Simulation summary

According to HSE06, V2Al in #63 (at 6 gigapascals) has a DOS near EF (about ±0.2 eV) of 0.538 states/eV per atom.
According to HSE06, Sn2Cd3Se2Te3 in #160 (in the Sn2Ge3Se2Te3 lattice) has a DOS near EF (about ±0.2 eV) of 0.104 states/eV per atom.
According to WC, Ba2CuZn in #160 (at 1.5 gigapascals) has a DOS near EF (about ±0.2 eV) of 0.840 states/eV per atom and a mean Fermi velocity ⟨vF⟩ of 3.938 10⁵ m/s.
According to HSE06, SnNb3C2Ge2 in #25 has a DOS near EF (about ±0.2 eV) of 0.520 states/eV per atom.